First-principles data

compound  case  functional  remark  result
2×1-reconstructed Si0.5Ge0.5(100) surface, one H per dimer atom  etch step (*Ge)2GeF2 + HF(g) + H2O(g) → (*Ge)GeF3 + *GeH + H2O(g) (HF breaking the Ge-Ge back bond, with H2O as the proton's relay; once the site has reacted with 1 HF), 1.22 nm² cell  transition-state theory on r2SCAN+rVV10  this method missed its lab check on barriers; one random arrangement of the alloy  log10 of the rate constant of crossing the barrier in s⁻¹ (from the adsorbed state, 25 °C) -15.0; log10 of the rate constant of crossing the barrier in s⁻¹ (from the adsorbed state, 250 °C) -3.4; log10 of the rate constant of crossing the barrier in s⁻¹ (from the adsorbed state, 600 °C) 2.8
α-cristobalite SiO2(101) with 4.9 single silanols per nm²  reaction O-SiH(NMe2)2* → O-SiH(NMeCH2)* + HNMe2 (hydrogen transfer between ligands; following O-H* + SiH(NMe2)3 → O-SiH(NMe2)2* + HNMe2; the grafted Si is bonded to one O of the surface), 1.63 nm² cell  transition-state theory on ωB97M-V//r2SCAN+rVV10  not checked against measurements; a lower path may exist  log10 of the rate constant of crossing the barrier in s⁻¹ (100 °C) -22.5; log10 of the rate constant of crossing the barrier in s⁻¹ (200 °C) -15.1; log10 of the rate constant of crossing the barrier in s⁻¹ (300 °C) -10.3; log10 of the rate constant of crossing the barrier in s⁻¹ (400 °C) -6.9
Si(100)-(2×1):H with one H on each dimer atom  etch step (*Si)2(*SiH)SiH + HF(g) + H2O(g) → (*Si)2SiHF + *SiH2 + H2O(g) (HF breaking the Si-Si dimer bond, with H2O as the proton's relay), 1.18 nm² cell  transition-state theory on HSE06-D3(BJ)//r2SCAN+rVV10  r2SCAN+rVV10 missed its lab check on barriers  log10 of the rate constant of crossing the barrier in s⁻¹ (from the adsorbed state, 25 °C) -9.9; log10 of the rate constant of crossing the barrier in s⁻¹ (from the adsorbed state, 250 °C) -1.1; log10 of the rate constant of crossing the barrier in s⁻¹ (from the adsorbed state, 600 °C) 3.5